Simulation summary

According to r²SCAN, NaAlGe2O6 (C2) has a net spin moment of 0.00 μ_B/atom.

According to GGA-PBEsol, the +0.5%-strained Os/Co2/Ag1 heterostructure has a strain energy of the magnetic and capping layers of 1.58 J/m2.

According to r²SCAN, Si: silicon with 1 B added and 3 Si removed, structure e1d10b has an energy referenced to the starting point of -1.92 eV.

At the HSE (32% exact exchange) level, the Se impurity in Al42Ga6N48 strained by −1% shows an energy above the strain-free binary end members of 18 meV per cation.

At the the study of a defect (r2SCAN, against HSE06's band edges) level, interstitial H in Er2CdS4 (Fd-3m) shows a ΔE_f of the defect at midgap under optimal growth conditions for its formation of 0.96 eV.

At the r2SCAN level, CuGaO2 grown at 1100 °C (anion share 1, Cu share 0.5) with Na at a doping level of 10^20.68 cm⁻³ shows a supersaturation Δμ of 0.0598 eV.

At the r²SCAN level, Ba3GeO5 (I4/mcm) shows an E_form of -2.74 eV atom⁻¹.

At the r2SCAN+rVV10 level, Pd3SnH (221) (Pm-3m) shows a surface energy σ of 1.24 J/m2.

According to r²SCAN, YNiCd (P-62m) has a net spin moment of 0.00 μ_B/atom.

According to r²SCAN, CsGaF4 (Pmmn) has a volume of 15.9 Å³ per atom.

According to r2SCAN+rVV10, potassium hexafluoroplatinate(IV) (K2PtF6) (P-3m1) has a theoretical electronic band gap of 3.16 eV.

At the r2SCAN+rVV10 level, ZrRh3B (100) (Pm-3m) shows a surface energy σ of 2.55 J/m2.